Relaxed structures from a DFT study of the aqueous cleavage of the Si-Si bond of SiH(OSiH3)(SiH3)-SiH3 (a cluster model of silicon's native oxide) by acid hydrolysis with H3O⁺; 3 further explicit waters

They can include metastable forms and fragments. Learned potentials proposed many of the starting structures.

The reactants' complex (19 H, 5 O and 4 Si atoms, charge +1, singlet), relaxed in B3LYP-D4 in a continuum of water:
28
pbc="F F F"
Si -3.015 0.788 -1.828
O -1.768 0.652 -0.723
Si -1.631 1.12 0.896
Si -0.378 3.106 1.005
Si -0.673 -0.64 2.123
O 0.429 -0.499 -1.763
O 2.971 -2.013 0.579
O 0.717 -2.821 -0.795
O 2.53 0.405 -0.679
H -2.525 0.192 -3.088
H -3.351 2.219 -2.015
H -4.197 0.055 -1.32
H -3.014 1.376 1.387
H 1.021 2.855 0.569
H -0.36 3.6 2.407
H -0.973 4.149 0.128
H 0.764 -0.795 1.788
H -1.381 -1.916 1.845
H -0.797 -0.317 3.57
H 3.823 -2.456 0.433
H 2.357 1.112 -0.036
H -0.388 -0.073 -1.382
H 2.782 -0.388 -0.146
H 2.847 -2.009 1.542
H 1.552 -2.675 -0.287
H 0.923 -3.507 -1.45
H 0.474 -1.48 -1.42
H 1.261 -0.038 -1.339

The products' complex (19 H, 5 O and 4 Si atoms, charge +1, singlet), relaxed in B3LYP-D4 in a continuum of water:
28
pbc="F F F"
Si -1.508 -1.161 -2.977
O -1.281 -1.539 -1.39
Si -0.296 -1.976 -0.155
Si 1.815 -2.651 -0.933
Si -0.032 2.16 -1.232
O 1.96 0.611 1.789
O -0.019 -0.681 0.843
O -1.775 0.876 2.116
O 0.478 2.221 2.951
H -2.535 -2.069 -3.538
H -0.233 -1.324 -3.717
H -1.973 0.241 -3.082
H -1.024 -3.018 0.609
H 2.667 -3.077 0.208
H 2.481 -1.524 -1.638
H 1.668 -3.79 -1.876
H 0.618 0.96 -1.809
H -1.363 1.806 -0.687
H 0.819 2.715 -0.153
H -2.367 1.341 1.502
H 1.251 0.005 1.361
H 1.387 1.349 2.318
H 2.457 0.079 2.437
H -0.196 3.182 -2.297
H -2.353 0.495 2.796
H -0.76 -0.195 1.298
H -0.407 1.856 2.702
H 0.519 3.108 2.557

An intermediate (19 H, 5 O and 4 Si atoms, charge +1, singlet), relaxed in B3LYP-D4 in a continuum of water:
28
pbc="F F F"
Si -1.069 2.069 1.28
O -0.402 0.66 0.817
Si -1.032 -0.892 0.234
Si -0.496 -1.923 2.288
Si -1.824 -3.002 -0.788
O 0.361 1.462 -2.324
O 2.536 0.017 -0.151
O 2.257 2.495 -0.885
O 0.255 -0.72 -1.01
H -1.846 1.935 2.545
H 0.014 3.062 1.507
H -1.991 2.615 0.244
H -2.417 -0.346 0.024
H 0.985 -2.12 2.319
H -0.836 -1.113 3.495
H -1.104 -3.272 2.479
H -3.049 -3.399 -0.017
H -2.289 -2.944 -2.217
H -0.949 -4.224 -0.75
H 2.525 1.015 -0.348
H 1.061 1.99 -1.806
H -0.48 1.955 -2.3
H 1.613 -0.346 -0.462
H 2.601 -0.1 0.816
H 2.999 2.908 -1.36
H 1.993 3.127 -0.193
H 0.241 0.564 -1.818
H 0.346 -1.469 -1.621
